Calculated properties

formula & symmetry & case & theory & result \\
\hline
cubic ScNb₃C₃ & I4₁32 & - & DFT (r2SCAN) & formation enthalpy -0.70 eV atom⁻¹ \\
cubic Sr₄Ta₆O₁₉ & I23 & - & r2SCAN+rVV10 & total magnetic moment per atom 0.00 μB per atom \\
Y2MgTe4 & R-3m & - & G₀W₀@r2SCAN (with r2SCAN's spin-orbit coupling added) & calculated lowest direct energy gap at the G0W0 level including spin–orbit interaction 2.83 eV; calculated offset of the smallest direct gap above the band gap in G0W0 with SOC 0.77 eV \\
rhombohedral Ti₂Be₂C₃ & R3̄m & (011̄8) surface plane & DFT (r2SCAN) & surface energy 1.98 J/m2 \\
rhombohedral Y₂Cu₂O₂(OH)SeS & R3̄m & element: Se & r2SCAN, initial state alone & mean initial-state Se 3d5/2 core-level binding energy 53.29 eV; span of 3d5/2 core-level energies over all selenium sites without final-state effects 0.00 eV \\
monoclinic La₄V₃SiO₁₆ & C2 & - & r2SCAN+U & K0 113 GPa \\
monoclinic ordered Sr₀.₅Ca₀.₅WO₄ & C2/m & - & PBE0 & volume 18.1 A^3/atom \\
MnTiN2 & Pna21 & - & hybrid DFT (HSE06) & calculated energy gap 2.73 eV \\